Simulation summary

rev-vdW-DF2 run on H2S on an otherwise clean Ir(111) surface, intact molecule, surface coverage 0.98 nm^-2 (remark: at best metastable, as a reacted form is lower in r2SCAN+rVV10) finished: minimum S-Ir distance between adsorbate S and surface Ir = 2.34 angstrom